Calculated properties

| formula | symmetry | case | method | remark | result |
|---|---|---|---|---|---|
| Mn3FeNi12 | Cmmm | neutral H interstitial, 32-atom cell | r2SCAN | - | electronic density of states near the Fermi level (within about 0.4 eV) 0.500 states/eV per atom; near-E_F spin polarization -35.32 %; net spin magnetisation per cell 44.1 μB; max. atomic spin moment m_s 3.628 μB |
| Ag₂SSrTe | Cmcm | - | PET-MAD-S 1.6+D3(BJ) (machine-learned potential) | doubtful: the cell and its end members may not have kept one structure | ΔE_mix vs. I4/mmm SrAg₂Te₂ and I4/mmm SrAg₂S₂ 25.50 meV/atom |
| Sb2SSeTe | - | Sn substituting for Sb (site 4 of 6) in a sheet, 1 in 18 | r2SCAN | doubtful: the cells may differ in a second way, such as a distortion that only some of them made, so their differences needn't come from the stated change | substitution energy -0.30 eV |
| NaAg2TlSe2 | P-3m1 | (11-20) surface, 8.9 Å film | PBEsol | - | specific surface energy 0.36 J m-2 |
| CdO₂Sn | Pm | neutral Cd vacancy defect (site 3 of 3), 24-atom simulation cell | r2SCAN+rVV10 | - | mean outward displacement of first-shell atoms from the defect site 0.514 Å; maximum host-atom displacement 1.024 Å |
| F₆HgNaRb₂ | Fm-3m | - | HSEsol | doubtful: the cells may differ in a second way, such as a distortion that only some of them made, so their differences needn't come from the stated change | electronic density of states near the Fermi level (within about 0.4 eV) 0.484 states/eV per atom |
| Bi₄Pd₄Se₃Te | R3 | - | r2SCAN | - | formation enthalpy -0.38 eV atom⁻¹ |
| HgP₂Sr₂ | Cmc2₁ | As at the P position (8-fold site), substitution level 1/12 | r2SCAN+SOC | doubtful: it includes the strain energy of another functional's geometry | substitution energy -0.17 eV |